Simulation summary

- SiO2 on Si(001), Si dangling bond (backed by three Si, a centre of the Pb family) near the interface, 0.9 Å into the Si from interface 1, total charge 0, reaction: Si• + H2 → Si-H + H: r2SCAN+rVV10 (remark: one path at one site in one model; the released atom ends up bonded, not free; the same calculation in HSE06 missed its lab check) energy of the initial state with respect to the neutral dangling bond plus free H2 0.04 eV, E_TS relative to neutral DB + H2(g) 0.53 eV